A neutral Ni vacancy in ZrNi4Ga in F-43m (24-atom cell, from the pure elements) was studied in LDA (remark: doubtful: it includes the strain energy of another functional's geometry), where its defect formation energy equals 1.8 eV.
A neutral Mn vacancy (V_{Mn}) in Mn₂PtNi₅ in Pbam (32-atom supercell, referenced to the pure elements) was studied in PET-OMat-S (machine-learned potential), where its defect formation energy equals 2.2 eV.
Within r²SCAN, a neutral Nb-on-Zr antisite defect (Nb_{Zr}) in ZrNbGa in P4/nmm (24 atoms per supercell) is found to have a mean outward relaxation of the nearest neighbours around the defect of -0.039 Å and a largest displacement magnitude among host-lattice atoms of 0.044 Å.
Within PET-OMat-S (machine-learned potential), MgLa₃Al₂ in P-3m1 (remark: without LO-TO splitting) is found to have a highest optical phonon frequency at Γ of 222 cm⁻¹.
Within GGA-PBEsol, FeCoSi in P-62m is found to have a density of states N(E) averaged over approximately E_F ± 0.2 eV of 0.834 states/eV per atom, a spin polarisation of the electronic states near the Fermi level of -48.92 %, a shear modulus (VRH average) of 84.95 GPa, a Young's modulus (Voigt–Reuss–Hill average) of 224.7 GPa, a stiffness matrix element C11 of 310.9 GPa and a stiffness matrix element C12 of 135.8 GPa.
Mo substituting for In in φ-AgIn2 in I4/mcm (1 in 16) was studied in MS0 (remark: doubtful: the run may have ended in a false, metastable or unconverged electronic or spin state), where its density of states N(E) averaged over approximately E_F ± 0.4 eV equals 0.475 states/eV per atom, its total magnetic moment per cell equals 0.012 μ_B and its largest atomic spin magnetic moment equals 0.018 μ_B.
Y₂CS(11-20) surface in P6₃/mmc (t_film = 7.3 Å) was studied in HSE06, where its EA equals 2.0 eV.
Within GGA-PBEsol, ordered Mg₀.₇₅Zn₀.₂₅CN₂ in C2 is found to have a hole conductivity effective mass (directional harmonic mean) of 2.084 m0 and a mixing energy relative to ZnCN₂ and MgCN₂ in the I-42d structure of 1.133 meV atom⁻¹.